Calculated properties

According to HSE06, Ga2Si in C2/m (in the Ga2Al lattice) has a density of electronic states g(E) within roughly 0.2 eV on either side of the Fermi level of 0.358 states/eV per atom and an average electron speed at the Fermi level of 12.91 10⁵ m/s. At the r2SCAN+rVV10 level, B4AlSb3As2 in Imm2 (under uniaxial strain of +0.75% in the [001] direction) shows a density of electronic states g(E) within roughly 0.2 eV on either side of the Fermi level of 0.063 states/eV per atom. According to PBEsol, Nb3VC2N2 in R-3m has a density of electronic states g(E) within roughly 0.2 eV on either side of the Fermi level of 0.542 states/eV per atom, a Hill shear modulus of 185.7 GPa, an aggregate Young's modulus Y (VRH) of 467.6 GPa, an elastic stiffness coefficient c11 of 562.2 GPa, an elastic stiffness coefficient c12 of 188.2 GPa and an elastic stiffness coefficient c13 of 224.6 GPa. According to r2SCAN, Hf2TiN3 in I4/mmm has a density of electronic states g(E) within roughly 0.2 eV on either side of the Fermi level of 0.325 states/eV per atom, an orientationally averaged unscreened plasma frequency of 7.031 eV, an intraband plasma frequency ω_p (E ∥ ab) of 8.152 eV, a c-axis unscreened plasma energy of 3.921 eV, a directionally averaged resistivity–mean free path product of 8.050 10⁻¹⁶ Ω m² and a ρλ perpendicular to the c-axis of 6.213 10⁻¹⁶ Ω m².